[r2SCAN] amorphous phase of InGaZnO4 (270 K/ps quench), O atom (bonded to 4 Zn; 2.61 Å from the defect) at an O vacancy holding one H (charge -1; as H on metal; the missing O was bonded to 2 In and 1 Ga; nearest metals Zn at 1.7 Å, In at 2.0 Å, In at 2.5 Å, Zn at 3.0 Å and Ga at 3.5 Å) (remark: not checked against measurements; a learned potential made the glass; it may ionize in a larger cell; metals trap two of the electrons, and in HSE06 such forms are almost never as stable as charge +1; without the cell's charged background, about 0.2 eV higher per unit of positive charge; with the core hole its sign may differ): initial-state O 1s core-level shift (CLS) from the mean O binding energy in the defect-free film = 0.25 eV, change in the atom's initial-state O 1s binding energy on introducing the defect = 0.40 eV